Crystal  System  Method  Remark  Harmonic vibrational frequency [cm^-1]
α-cristobalite SiO2(101) with a single-silanol density of 4.9 nm⁻²  band of the rock of CH3 bonded to two Al (mixed with the Si-O stretch of OH bonded to Al and Si; the higher in wavenumber of 2 such; one mode per cell) at the reacting site after the step O-SiMe3* + Al2Me6 → O-Al2Me5* + SiMe4 (earlier: SiMe3(NMe2) binds at O-H and loses NMe2 as HNMe2), 1.6 nm² surface cell  r2SCAN+rVV10  such values missed their lab check in r2SCAN+rVV10; the product may have lower forms  848